RPBE//rev-vdW-DF2 gives the reaction Ru(C2H5)Cp(CO)2* → RuCp(CO)2* + C2H5* on Ru(10-15) (remark: this method puts whole depositions too far uphill) an energy of reaction with all species adsorbed separately of -2.00 eV.
optB88-vdW//r2SCAN+rVV10 predicts that the reaction MoO2Cl2 → MoO2Cl* + Cl* at a full inhibitor layer of 2,2,6,6-tetramethyl-3,5-heptanedione (enol) (bound by Hthd → C11H19O2* + ½ H2; 1.3 per nm²), less one molecule per cell, on bare Mo(110) slab (1.54 nm² periodic slab model) (remark: not checked against measurements) has an E(adsorbed products) − E(separated reactants) of -5.07 eV.